Computed values

formula; space group; theory; result
CaLa3Zn2; Pmc21; r²SCAN; "electrons per atom (filled shells, La 5d) 2.7; band centre from the Fermi level (filled shells, La 5d) -1.14 eV; electrons per atom (filled shells, La 4f) 0.1; band centre from the Fermi level (filled shells, La 4f) -0.65 eV; electrons per atom (filled shells, Zn 3d) 9.9; band centre from the Fermi level (filled shells, Zn 3d) -7.02 eV"
Ni5B3; I4/mcm; r²SCAN; "electrons per atom (filled shells, Ni 3d) 8.8; band centre from the Fermi level (filled shells, Ni 3d) -2.55 eV; electrons per atom (filled shells, B 2p) 2.7; band centre from the Fermi level (filled shells, B 2p) -5.21 eV"
ScMg5Cu6; Cmmm; r²SCAN; "electrons per atom (filled shells, Sc 3d) 2.2; band centre from the Fermi level (filled shells, Sc 3d) -1.99 eV; electrons per atom (filled shells, Cu 3d) 9.8; band centre from the Fermi level (filled shells, Cu 3d) -3.21 eV"
SrCaGaGe; Amm2; r²SCAN; "electrons per atom (filled shells, Ge 4p) 3.7; band centre from the Fermi level (filled shells, Ge 4p) -1.78 eV"
MgPd2ZnGa; P21/m; r²SCAN; "electrons per atom (filled shells, Ga 4p) 2.6; band centre from the Fermi level (filled shells, Ga 4p) -3.55 eV"
UAsP; P4/nmm; r²SCAN; "electrons per atom (filled shells, U 6d) 2.8; electrons per atom (filled shells, U 5f) 2.9; band centre from the Fermi level (filled shells, U 5f) -0.90 eV; electrons per atom (filled shells, As 4s) 1.6; band centre from the Fermi level (filled shells, As 4s) -10.81 eV; electrons per atom (filled shells, As 4p) 3.2"
LaPdCd; P-62m; r²SCAN; "electrons per atom (filled shells, Cd 4d) 9.9; band centre from the Fermi level (filled shells, Cd 4d) -8.98 eV"
Ag2ZnF5; Cmcm; r²SCAN; "electrons per atom (filled shells, Ag 4d) 9.6; band centre from the Fermi level (filled shells, Ag 4d) -2.01 eV; electrons per atom (filled shells, Zn 3d) 9.9; band centre from the Fermi level (filled shells, Zn 3d) -4.49 eV; electrons per atom (filled shells, F 2p) 5.7; band centre from the Fermi level (filled shells, F 2p) -4.03 eV"
Ni7PtSi8; P-1; r²SCAN; "electrons per atom (filled shells, Ni 3d) 8.9; band centre from the Fermi level (filled shells, Ni 3d) -3.03 eV; electrons per atom (filled shells, Pt 5d) 8.9; band centre from the Fermi level (filled shells, Pt 5d) -5.32 eV; electrons per atom (filled shells, Si 3p) 2.9; band centre from the Fermi level (filled shells, Si 3p) -4.81 eV"
LiTl4F5; I4/m; r²SCAN; "electrons per atom (filled shells, Tl 6s) 1.7; band centre from the valence band top (filled shells, Tl 6s) -2.85 eV; electrons per atom (filled shells, Tl 6p) 0.6; band centre from the valence band top (filled shells, Tl 6p) -3.14 eV; electrons per atom (filled shells, F 2p) 5.6; band centre from the valence band top (filled shells, F 2p) -2.93 eV"
Cu4O(AsO4)2; Pnma; r2SCAN+U; "electrons per atom (filled shells, O 2p) 5.1; band centre from the valence band top (filled shells, O 2p) -3.08 eV"
CoCrO4; Pnma; r2SCAN+U; "electrons per atom (filled shells, Co 3d) 7.1; band centre from the valence band top (filled shells, Co 3d) -2.87 eV; electrons per atom (filled shells, Cr 3d) 3.9; band centre from the valence band top (filled shells, Cr 3d) -4.69 eV; electrons per atom (filled shells, O 2p) 4.8; band centre from the valence band top (filled shells, O 2p) -3.35 eV"
xanthiosite (Ni3(AsO4)2); P21/c; r2SCAN+U; "electrons per atom (filled shells, Ni 3d) 8.2; band centre from the valence band top (filled shells, Ni 3d) -2.37 eV; electrons per atom (filled shells, As 4s) 0.6; band centre from the valence band top (filled shells, As 4s) -9.09 eV; electrons per atom (filled shells, As 4p) 1.2; band centre from the valence band top (filled shells, As 4p) -5.28 eV"
Nb12Zn3Sn; Pmmm; r²SCAN; "electrons per atom (filled shells, Sn 5p) 2.8; band centre from the Fermi level (filled shells, Sn 5p) -3.37 eV"
C17H15NO4; P-1; r2SCAN+rVV10; "electrons per atom (filled shells, C 2p) 2.7; band centre from the valence band top (filled shells, C 2p) -5.38 eV; electrons per atom (filled shells, H 1s) 0.7; band centre from the valence band top (filled shells, H 1s) -5.90 eV; electrons per atom (filled shells, O 2p) 4.5; band centre from the valence band top (filled shells, O 2p) -4.53 eV"
Ba5In4Ga; P4/mmm; r²SCAN; "electrons per atom (filled shells, Ba 5p) 6.0; band centre from the Fermi level (filled shells, Ba 5p) -14.17 eV; electrons per atom (filled shells, In 5s) 1.7; band centre from the Fermi level (filled shells, In 5s) -5.03 eV; electrons per atom (filled shells, In 5p) 2.6; band centre from the Fermi level (filled shells, In 5p) -1.12 eV"
BaPdP2; Amm2; r2SCAN+rVV10; "electrons per atom (filled shells, Ba 5p) 6.0; band centre from the Fermi level (filled shells, Ba 5p) -13.45 eV; electrons per atom (filled shells, Pd 4d) 9.2; band centre from the Fermi level (filled shells, Pd 4d) -3.64 eV; electrons per atom (filled shells, P 3p) 4.0; band centre from the Fermi level (filled shells, P 3p) -3.64 eV"
Au2SbTe; R3m; r²SCAN; "electrons per atom (filled shells, Te 5s) 1.9; band centre from the Fermi level (filled shells, Te 5s) -11.56 eV; electrons per atom (filled shells, Te 5p) 4.3; band centre from the Fermi level (filled shells, Te 5p) -3.28 eV"
Y2InN; R-3m; r²SCAN; "electrons per atom (filled shells, N 2p) 4.1; band centre from the Fermi level (filled shells, N 2p) -3.63 eV"
Y2NiSn2; C2/m; r²SCAN; "electrons per atom (filled shells, Sn 5p) 3.1; band centre from the Fermi level (filled shells, Sn 5p) -2.64 eV"
Rb7GdFe6O2(PO4)8; P-1; r2SCAN+U; "electrons per atom (filled shells, Fe 3d) 5.6; band centre from the valence band top (filled shells, Fe 3d) -5.64 eV; electrons per atom (filled shells, P 3p) 1.0; band centre from the valence band top (filled shells, P 3p) -5.25 eV; electrons per atom (filled shells, O 2p) 5.1; band centre from the valence band top (filled shells, O 2p) -2.98 eV"
Ta6CoAl2; P-62m; r²SCAN; "electrons per atom (filled shells, Ta 5d) 4.0; band centre from the Fermi level (filled shells, Ta 5d) -2.19 eV; electrons per atom (filled shells, Co 3d) 7.8; band centre from the Fermi level (filled shells, Co 3d) -2.60 eV; electrons per atom (filled shells, Al 3p) 2.4; band centre from the Fermi level (filled shells, Al 3p) -2.92 eV"
PbCd2HfO6; R3; r²SCAN; "electrons per atom (filled shells, Hf 5d) 1.7; band centre from the valence band top (filled shells, Hf 5d) -2.92 eV; electrons per atom (filled shells, O 2p) 5.1; band centre from the valence band top (filled shells, O 2p) -1.86 eV"
C12H12Ag2CoN8; P-421c; r2SCAN+rVV10; "electrons per atom (filled shells, Ag 4d) 9.7; band centre from the valence band top (filled shells, Ag 4d) -3.12 eV; electrons per atom (filled shells, Co 3d) 7.3; band centre from the valence band top (filled shells, Co 3d) -1.83 eV; electrons per atom (filled shells, C 2p) 2.7; band centre from the valence band top (filled shells, C 2p) -5.36 eV"
Hf3FeGa3Ge2; P-62m; r²SCAN; "electrons per atom (filled shells, Hf 5d) 3.1; band centre from the Fermi level (filled shells, Hf 5d) -2.98 eV; electrons per atom (filled shells, Fe 3d) 7.0; band centre from the Fermi level (filled shells, Fe 3d) -1.90 eV; electrons per atom (filled shells, Ga 4s) 1.0; band centre from the Fermi level (filled shells, Ga 4s) -7.65 eV"
Sr2NiScPO3; P4/nmm; r²SCAN; "electrons per atom (filled shells, Ni 3d) 8.9; band centre from the Fermi level (filled shells, Ni 3d) -2.49 eV; electrons per atom (filled shells, Sc 3d) 1.3; band centre from the Fermi level (filled shells, Sc 3d) -4.51 eV; electrons per atom (filled shells, P 3p) 4.1; band centre from the Fermi level (filled shells, P 3p) -3.97 eV"
Cs3NaZn2F8; P-3m1; r²SCAN; "electrons per atom (filled shells, Cs 5p) 5.9; band centre from the valence band top (filled shells, Cs 5p) -4.91 eV; electrons per atom (filled shells, Zn 3d) 9.9; band centre from the valence band top (filled shells, Zn 3d) -2.62 eV; electrons per atom (filled shells, F 2p) 5.8; band centre from the valence band top (filled shells, F 2p) -1.36 eV"
Li3Tl2RhO6; C2/m; r²SCAN; "electrons per atom (filled shells, O 2p) 5.0; band centre from the valence band top (filled shells, O 2p) -3.40 eV"
LaScGa3; Cmcm; r²SCAN; "electrons per atom (filled shells, Ga 4s) 1.0; band centre from the Fermi level (filled shells, Ga 4s) -6.49 eV; electrons per atom (filled shells, Ga 4p) 2.4; band centre from the Fermi level (filled shells, Ga 4p) -2.24 eV"
Ca2Pt5Cu2In; P4/mbm; r²SCAN; "electrons per atom (filled shells, Pt 5d) 9.2; band centre from the Fermi level (filled shells, Pt 5d) -3.05 eV; electrons per atom (filled shells, Cu 3d) 9.8; band centre from the Fermi level (filled shells, Cu 3d) -2.92 eV; electrons per atom (filled shells, In 5s) 1.3; band centre from the Fermi level (filled shells, In 5s) -6.11 eV"
C19H20O; Cmc21; r2SCAN+rVV10; "electrons per atom (filled shells, C 2p) 2.9; band centre from the valence band top (filled shells, C 2p) -4.40 eV; electrons per atom (filled shells, H 1s) 0.7; band centre from the valence band top (filled shells, H 1s) -4.83 eV; electrons per atom (filled shells, O 2p) 4.6; band centre from the valence band top (filled shells, O 2p) -3.48 eV"
V3W3Al2; R32; r²SCAN; "electrons per atom (filled shells, V 3d) 3.9; band centre from the Fermi level (filled shells, V 3d) -1.57 eV; electrons per atom (filled shells, W 5d) 5.1; band centre from the Fermi level (filled shells, W 5d) -2.24 eV; electrons per atom (filled shells, Al 3p) 2.5; band centre from the Fermi level (filled shells, Al 3p) -2.95 eV"